## elementary step CHCHCHCHCCHCH* + O* → CHCHCCHCHCHC* + OH* on Rh(100)
RPBE//rev-vdW-DF2 results
remark: not checked against measurements
ΔEr (each adsorbed species calculated separately): -0.25 eV

## reaction Hf(MeCp)2(NH2)* → Hf(MeCp)(NH2)* + (MeCp)* on Hf/N-terminated HfN(100)
optB88-vdW//rev-vdW-DF2 results
remark: this method puts whole depositions too far uphill
ΔEr (each adsorbed species calculated separately): -0.57 eV

## amorphous HfO2 with 6.7 OH per nm², reaction O-H* + AlMe2Cl → O-AlMeCl* + CH4 (first ligand exchange), 1.19 nm² cell
r²SCAN+rVV10 results
remark: not checked against measurements; one patch of a glass that a learned potential made
E_rxn at the preferred site among those considered (non-interacting reactants to non-interacting products): -3.44 eV

## surface reaction NiCl* + H* → Ni* + HCl* on the Al-terminated Ni2Al3(10-11) surface
optB88-vdW//rev-vdW-DF2 results
remark: this method puts whole depositions too far uphill
ΔEr (each adsorbed species calculated separately): 2.43 eV

## decomposition of adsorbed SiClN(C(CH3)(NCH3))(CH3) to adsorbed N,N'-dimethylacetamidinate and adsorbed SiCl over the Co/Si-terminated (110) surface of CoSi2, Me-amd: N,N'-dimethylacetamidinate
r²SCAN+rVV10//rev-vdW-DF2 results
remark: not checked against measurements
ΔEr (each adsorbed species calculated separately): -0.72 eV

## Zn(C2H5)(dmap)* dissociation to Zn(C2H5)* + dmap* on Ni(111), dmap: 1-dimethylamino-2-propoxide
rev-vdW-DF2 results
remark: this method puts whole depositions too far uphill
ΔEr (each adsorbed species calculated separately): -0.35 eV

## reaction Al(N(CH3)2)(Cp)* → Al(Cp)* + N(CH3)2* on Al-terminated D023-ZrAl3(110)
r²SCAN+rVV10//rev-vdW-DF2 results
remark: this method puts whole depositions too far uphill
ΔEr (each adsorbed species calculated separately): -0.18 eV

## elementary step Ti(CH3)Cl2* → Ti(CH3)Cl* + Cl* over the silicon-terminated (021) facet of C49-phase TiSi2 (axis convention a < c < b)
optB88-vdW//rev-vdW-DF2 results
remark: this method puts whole depositions too far uphill; the surface itself rearranges
ΔEr (each adsorbed species calculated separately): -0.16 eV

## reaction SiH2I2* → SiHI2* + H* on Si-terminated MnP-type RhSi(011) (axes b < a < c) precovered with 4.4 PF3 per nm², surface cell area 1.58 nm²
r²SCAN+rVV10//rev-vdW-DF2 results
remark: not checked against measurements
ΔEr (each adsorbed species calculated separately): -0.43 eV

## MoSi2(110) surface step CH3CCH(a) → CH2CCH(a) + H(a) (tetragonal phase, Mo/Si-terminated)
r²SCAN+rVV10//rev-vdW-DF2 results
remark: not checked against measurements
ΔEr (each adsorbed species calculated separately): 0.61 eV

## methylated silica glass (SiCOH) with three Si atoms per methyl group (simulation cell Si30C10O55H30), reaction Si-O + HBr → Si-Br + H-O of one molecule with one Si-O bond, single site chosen for a low-energy transition state: bond length 1.65 Å, Si under attack with 3 O and 1 C neighbors, departing O with 2 Si neighbors and a bond angle of 122°
rev-vdW-DF2 on r²SCAN+rVV10 geometries results
remark: the same calculation in r2SCAN+rVV10 missed its lab check on reaction energies; the glass is a bond-switching model
reaction energy relative to the gas-phase molecule and the pristine glass (negative = exothermic): 0.27 eV

## amorphous-phase InGaZnO4, reaction Ga-O + H2O → Ga-OH + H-O of one molecule with one Ga-O bond, at one 1.84 Å bond picked for a low transition state and for a low product, with the attacked Ga bonded to 4 O, and the leaving O to 2 Ga and 1 Zn at angles of 111° and 123° to the bond
r²SCAN+rVV10 results
remark: this method missed its lab check on reaction energies; a learned potential made the glass; other bonds change too; the search is unsure in glasses with a metal; the molecule splits at another bond first; the attacked bond doesn't fully break
reaction energy relative to the gas-phase molecule and the pristine glass (negative = exothermic): -0.90 eV